With r2SCAN+U, we obtain for Ta2V4O9 (space group Pbcn) a calculated Kane parameter E_p for the transition across the lowest direct bandgap of 0.11 eV, a calculated blueshift of the optical absorption onset from the electronic band gap of 0.08 eV, a birefringence value (Δn) at λ = 589 nm of 0.370 and a n at 589 nm of 2.89.

With DFT-HSE06, we obtain for IrZnGa2 (space group P4_2/mnm) (remark: without spin-orbit coupling) a calculated bandgap of 0.0 eV.

With perturbation theory (r2SCAN), we obtain for Ba3CaCe3ThAs8 (space group R-3m) (temperature: 600, bands: hse06, carriers: holes, doping: 19) a clamped-ion permittivity ε_∞ used for AMSET transport calculations of 13.7.

Calculations on lithium chloride (space group P6_3mc) with DFT-r2SCAN yield an electronic contribution to the dielectric constant of 2.39, a frequency of the softest optical mode at the Brillouin-zone center of 75 cm⁻¹, a highest optical phonon frequency for q → 0 including the nonanalytic term of 445 cm⁻¹ and an average polar-mode frequency ⟨ω⟩ of 323 cm⁻¹. As measured, LiCl (Fm-3m) has an electronic permittivity of 2.75.